Computed values

We ran PET-MAD-S 1.6 (machine-learned potential) on LiBa2AgP2 in P-6m2 and found that its E_form is -1.01 eV per atom.

When AsCl2Br in P1 is calculated with r2SCAN+D3(BJ), the E_form is -0.79 eV per atom.

We ran r2SCAN+D3(BJ) on SrAg2Te2 in I4/mmm, #139 (remark: doubtful: it includes the strain energy of another functional's geometry) and found that its E_form is -0.79 eV per atom.

When ScAgCuIn in F-43m is calculated with r2SCAN+SOC, the E_form is -0.33 eV per atom.

We ran PET-MAD-S 1.6 (machine-learned potential) on Rb3TaSe2Po2 in Fmm2, #42 and found that its E_form is -1.05 eV per atom.

We ran rVV10 on In4Bi3SbS4 in P1, #1 and found that its E_form is -0.37 eV per atom.

When Ba2SrLa3Ca6 in I4mm, #107 is calculated with HSE06, the E_form is 0.07 eV per atom.

As measured, ZnSiO3 (phase not stated) has a formation enthalpy of -306.95 kcal/mol, or -2.6621 eV/atom (298 K). When ZnSiO3 in Ibam, #72 is calculated with WC (remark: doubtful: it includes the strain energy of another functional's geometry), the E_form is -2.26 eV per atom.